Q: What does r2SCAN+rVV10 give for a (121)-oriented LiBaAgSiTe4 surface (space group I-4, No. 82)?
A: The surface energy per unit area is 0.44 J m⁻².

Task: estimate the r2SCAN meta-GGA result for a (001)-oriented Cu6AgAu6 surface (space group I4/mmm, No. 139).
Answer: surface energy per unit area 1.04 J m⁻²